formula, space group, case, theory, remark, result
diamond cubic Si, Fd-3m, "Al on Si's site next to interstitial C, charge -1, Cs symmetry, local vibrational mode: the highest of 3", PBEsol at r2SCAN's lattice, -, "harmonic mode frequency ω (64-site supercell, Brillouin zone sampled at one point) 1076 cm-1"
baddeleyite-type HfO2, -, "(O_i–O_i) defect complex, charge +1, at a 3-fold site of O, C1 symmetry, local vibrational mode: the 2nd highest of 2", r²SCAN, "its lab check passed, but had no case like this", vibrational frequency in the harmonic approximation 923 cm-1; ω_harm (¹⁸O substituted for ¹⁶O at both defect O atoms) 899 cm-1